First-principles data

MgZn$_2$Te$_3$ (101) (Cc), terminated by MgZn$_2$Te$_3$ over MgZn$_2$Te$_3$, from the bulk band edges / DFT-HSE06 / ionization energy: 5.86 eV
YRuO3 (Pnma), (010) surface, ending in YO over O, from the bulk band edges / DFT-r2SCAN / ionization energy: 2.94 eV
ZnSeO4·H2O (C2/c), (111) surface, ending in O over O, from the bulk band edges / DFT-HSE06 / ionization energy: 9.32 eV
Mg3IrO6 (R-3), (11-20) surface, ending in O over Mg, from the bulk band edges / DFT-r2SCAN / ionization energy: 6.33 eV
RuSbAs (Pmn21), (100) surface, ending in half a plane of RuSbAs over RuSbAs, from the bulk band edges / DFT-HSE06 / ionization energy: 4.64 eV
cotunnite-type CaH$_2$ (001) (Pnma), terminated by H over Ca, from the bulk band edges / DFT-HSE06 / ionization energy: 5.17 eV
Cs$_2$Ge$_2$Se$_5$ (100) (C2/c), terminated by Se over Se and Cs, from the bulk band edges / r²SCAN+rVV10 / ionization energy: 5.22 eV
LiMnPO4 (Cmcm), (011) surface, ending in Li over 4 O, P and 2 Mn, from the bulk band edges / r²SCAN+U / ionization energy: 5.23 eV
MgBe$_2$Se$_3$ (33-1) (Cc), terminated by Se over MgBe$_2$Se, from the bulk band edges / DFT-r2SCAN / ionization energy: 6.25 eV
CsAgF$_3$ (100) (I4/mcm), terminated by F over CsAgF, from the bulk band edges / DFT-HSE06 / ionization energy: 7.72 eV
cubic PbTiO$_3$ (211), terminated by half a layer of O over PbTiO, from the bulk band edges / DFT-r2SCAN / ionization energy: 6.21 eV; vs experiment: PbTiO3 (P4mm): ionisation energy 6.9 eV (valence band maximum relative to vacuum)
HgBeS$_2$ (110) (Pna2$_1$), terminated by BeS over BeS, from the bulk band edges / DFT-HSE06 / ionization energy: 6.69 eV
In(SeO$_3$)(OH) (P-1), (001) face, terminated by 2 O over Se, from the bulk band edges / DFT-HSE06 / ionization energy: 8.09 eV
Sc2(SO4)3 (R-3c), (0001) surface, ending in Sc over 3 O, from the bulk band edges / DFT-r2SCAN / ionization energy: 7.84 eV
C2H6CdO6 (P21/c), (100) surface, ending in HO2 over C, from the bulk band edges / r²SCAN+rVV10 / ionization energy: 7.42 eV
MgZnSn2As4 (I-4), (101) surface, ending in half a plane of As over Mg, from the bulk band edges / r²SCAN+rVV10 / ionization energy: 4.54 eV
GeSbTe$_3$ (0001) (R-3), terminated by 3 Te over Ge, from the bulk band edges / r²SCAN+rVV10 / ionization energy: 4.72 eV
Ba$_4$HfO$_6$ (01-12) (R-3c), terminated by half a layer of Ba over O, from the bulk band edges / DFT-HSE06 / ionization energy: 3.11 eV
ordered Ba$_{0.5}$Sr$_{0.5}$ZnOSe (10-10) (P3m1), terminated by half a layer of Zn$_2$O$_2$ over SrSe, from the bulk band edges / DFT-HSE06 / ionization energy: 5.32 eV
SrAs (P-62m), (11-20) surface, ending in 2 Sr over Sr and 6 As, from the bulk band edges / r²SCAN+rVV10 / ionization energy: 2.12 eV
KLaTiO4 (P4/nmm), (001) surface, ending in K over O, from the bulk band edges / DFT-HSE06 / ionization energy: 4.71 eV
CuIn$_2$PSe$_2$ (001) (I-4m2), terminated by half a layer of Cu over Se, from the bulk band edges / DFT-HSE06 / ionization energy: 5.44 eV
BaAl$_2$O$_4$ (101) (P2$_1$2$_1$2$_1$), terminated by Ba$_4$O$_4$ over O, from the bulk band edges / DFT-HSE06 / ionization energy: 5.83 eV
SrIrTeO6 (P312), (0001) surface, ending in half a plane of Sr over 3 O, from the bulk band edges / DFT-r2SCAN / ionization energy: 2.96 eV